Calculated properties

Pd2Ni5 in C2/m, (100) surface, 12.5 Å film; LDA; work function: 5.20 eV